At the DFT (r2SCAN) level, AuNi4Zr (space group F-43m) shows a calculated band gap of 0.0 eV.

According to hybrid DFT (HSE06), BiLaCaSrO6 (space group Pc) has a calculated band gap of 4.0 eV.